| Compound | System | Functional | Remark | Thermochemical onset at 0 K [eV] |
|---|---|---|---|---|
| the gas-phase dissociative ionization e⁻ + IrI3 → IrI2 + I⁺ + 2 e⁻ | - | r2SCAN-D4//ωB97X-D3(BJ) | not checked against measurements; includes a large, rough spin-orbit shift; a ground state's spin is unsure | 11.87 |
| the gas-phase ion-pair formation e⁻ + BO → B⁺ + O⁻ + e⁻ | - | r2SCAN-D4//ωB97X-D3(BJ) | not checked against measurements | 15.85 |
| electron-attachment-induced fragmentation of an isolated (TaF₅)2 cluster into TaF₅⁻ and TaF₅ | - | B2GP-PLYP-D3(BJ)//ωB97X-D3(BJ) | not checked against measurements | 0.21 |
| gas-phase ion-pair formation e⁻ + SnH2(py) → SnH(py)⁺ + H⁻ + e⁻ | py: pyridine | ωB97M-V//ωB97X-D3(BJ) | not checked against measurements | 7.61 |